| crystal | symmetry | functional | result | experimental value |
|---|---|---|---|---|
| Hf₂NbO₆ | P2₁/c, no. 14 | r2SCAN | calculated direct band gap 0.23 eV | - |
| Pd3As2S6 | P-3m1 | HSE06 | calculated direct band gap 1.21 eV | - |
| AlTaWO₇ | P1̄, no. 2 | r2SCAN+rVV10 | calculated direct band gap 0.84 eV | - |
| MgScHfTiO₆ | R3, no. 146 | HSE06 | calculated direct band gap 2.65 eV | - |
| Mg₃Al₃N₅ | P2₁/c, no. 14 | HSE06 | calculated direct band gap 3.40 eV; calculated density 3.03 g/cm3; ΔE vs. competing phases 20 meV per atom | Mg3Al3N5 (hexagonal): density 3.05 g/cm³ |
| AsTeO₄Br | I4/mmm, no. 139 | r2SCAN+rVV10 | calculated direct band gap 2.89 eV | - |
| RbFeO₂ | Cc, no. 9 | r2SCAN+U | calculated direct band gap 3.65 eV | - |
| ordered In₀.₂₅Al₀.₇₅N | Cm, no. 8 | HSE06 | calculated direct band gap 3.50 eV | - |
| ordered Rb₀.₈₇₅Na₀.₁₂₅Ge₀.₇₅Si₀.₂₅ | Pa3̄, no. 205 | HSE06 | calculated direct band gap 2.01 eV | - |
| RbTlFeCrVO₅(PO₄) | C2/m, no. 12 | r2SCAN | calculated direct band gap 1.03 eV | - |
| SrC₂ | P2, no. 3 | PBEsol | calculated direct band gap 0.38 eV | - |
| ordered P₂SeS₄ | I4₁/amd, no. 141 | r2SCAN | calculated direct band gap 2.65 eV | - |
| Na₂Li₄Co₂O₅ | Pmn2₁, no. 31 | r2SCAN+U | calculated direct band gap 1.72 eV | - |
| Cu3WO6 | Pa-3 | r2SCAN+U | calculated direct band gap 1.98 eV | - |
| ZnMnSn₂N₄ | I4̄, no. 82 | HSE06 | calculated direct band gap 0.75 eV | - |
| NaAlHfSe4 | C2/m | HSE06 | calculated direct band gap 1.56 eV; calculated band gap including spin-orbit coupling 1.51 eV | - |